First-principles data

amorphous In-Ga-Zn-O (In:Ga:Zn = 1:3:2), O atom (bonded to 2 Ga and 2 Zn; 2.63 Å from the defect) at interstitial H (charge -1; as H on metal; nearest metals Ga at 1.6 Å, Zn at 2.3 Å, Zn at 2.4 Å, Ga at 2.7 Å and Zn at 3.1 Å) / r2SCAN meta-GGA (remark: such values missed their lab check; a learned potential made the glass; usually not the lowest form at this charge) / C_Q(¹⁷O): 3.25 MHz / ηQ: 0.71
CF₂ adsorbed on GaN(10-10), with one F on each top Ga and one H on each top N, associative (non-dissociative) adsorption at 1.01 nm⁻² / rev-vdW-DF2//r2SCAN+rVV10 (remark: not checked against measurements; at best metastable, as a reacted form is lower in r2SCAN+rVV10; a bond of the surface opens) / ΔE_ads (negative means binding): -0.92 eV
Si [P6₃/mmc, hexagonal], hexagonal-diamond structure, in shear on (10-10) along [-12-10], other stresses relaxed / DFT (PBEsol) / true stress in shear at 1.4% strain: 0.91 GPa / true stress in shear at 3.5% strain: 2.24 GPa / true stress in shear at 7% strain: 4.19 GPa / true stress in shear at 10.5% strain: 5.79 GPa / true stress in shear at 14% strain: 7.06 GPa / true stress in shear at 17.5% strain: 7.97 GPa
SiH(NMe2)3 adsorbed on bare MgO(100), associative (non-dissociative) adsorption at 0.71 nm⁻² / r2SCAN+rVV10 / length of the shortest adsorbate-to-surface N-Mg bond: 2.52 angstrom / largest adsorption-induced change in Si-N bond length: 0.060 angstrom / largest adsorption-induced change in C-N bond length: 0.030 angstrom / largest adsorption-induced change in C-H bond length: -0.010 angstrom
the gas-phase abstraction Cu(iPr-amd) + O → Cu(CH3CH(CH3)NC(CH3)NC(CH3)CH3) + OH, iPr-amd: N,N'-diisopropylacetamidinate / ωB97M-V//ωB97X-D3(BJ) (remark: this method missed its lab check on activation energies; the saddle lies below the separated products) / enthalpy barrier at 298 K with respect to the free reactants on the triplet potential energy surface: -160.8 kJ mol⁻¹
the reaction Ru(acac)2(CO)2* → Ru(acac)(CO)2* + acac* on Al-terminated RuAl(100) precovered with 4.3 C2H5 per nm², 1.61 nm² cell, acac: acetylacetonate / r2SCAN+rVV10//rev-vdW-DF2 (remark: the same calculation in rev-vdW-DF2 missed its lab check on clean surfaces' barriers; the clean surface was searched harder than the layer; only an estimate, as no saddle converged; it binds differently on the clean surface) / transition-state energy relative to that on the clean surface, both referenced to the gas phase: 2.34 eV
ScAl [Pm-3m], dissolved Bi, rich limits set by the pure elements or spontaneous vacancies, ignoring other compounds / RPBE on r2SCAN geometries (remark: the same calculation in r2SCAN missed its lab check; may not be converged with the cell's size; this route is in doubt) / equilibrium activation energy for diffusion by the Sc vacancy mechanism, relative to its most stable site (Sc-rich limit): 3.83 eV / equilibrium activation energy Q for diffusion via Sc vacancies in the Al-rich limit, measured from its lowest-energy site: 1.24 eV
non-crystalline In-Ga oxide of metal composition In:Ga = 1:5, 12 In atoms, sample 6, generated by quenching, no defect introduced / r2SCAN with semicore states (remark: such values missed their lab check, which had only other elements; a learned potential made the glass) / mean abs(C_Q) of In-115 over all sites: 227 MHz / site-averaged magnitude of the ¹¹⁵In NMR quadrupolar coupling C_Q (5 sites with 5 O in the first coordination shell): 265 MHz / site-averaged magnitude of the ¹¹⁵In NMR quadrupolar coupling C_Q (7 sites with 6 O in the first coordination shell): 201 MHz